Simulation summary

LaRu2/Ga2AsP(001) Schottky contact by r2SCAN -> interface energy -1.44 J/m²
Ni5Ga3/Ga2AsP(001) Schottky contact by r2SCAN with HSE06 band edges (remark: this method failed its lab check) -> electron barrier 1.07 eV, hole barrier 0.74 eV
cubic V3Si(100) on top of L12 Ni3Si(100) by r2SCAN+rVV10 -> work of separation 5.62 J/m², shortest distance across 2.26 Å, contact potential -0.58 eV
P4/nmm PbBrF(001) on R-3m GaGeTe(0001) by r2SCAN+rVV10 -> work of separation 0.18 J/m², shortest distance across 3.79 Å, interface dipole 0.07 eV